DFT results

Mg$_3$P$_2$ [Ia-3] | GW (G0W0@r2SCAN) | calculated band gap E$_g$ 2.78 eV; vs expt.: band gap 1.6 eV (approximate value)
TlInS$_2$-III | DFT (r2SCAN) | calculated band gap E$_g$ 0.67 eV; vs expt.: TlInS2 (C2/c): band gap 2.2 eV (indirect)